With GGA-PBEsol, we obtain for Pt6Zn2N (Fm-3m) (remark: without LO-TO splitting) a highest zone-center phonon of 487 cm-1.
Calculations on In<sub>4</sub>SnSb (P4mm, #99) with MACE-MPA-0 (machine-learned potential) (remark: without LO-TO splitting) yield a highest zone-center phonon of 109 cm-1.